First-principles data

formula  space group  system  method  result
monoclinic C12H30I4N2  C2/m  at 6 GPa  r²SCAN+D3(BJ)-ATM  lowest optical phonon at the zone centre (negative if imaginary) -33.75 cm⁻¹; mean electronic relative permittivity 4.062; long-wavelength refractive index (mean over directions) 2.015
triclinic TiHfMg2N4  P1  -  PET-OMAD-S (machine-learned potential)  bulk modulus 186 GPa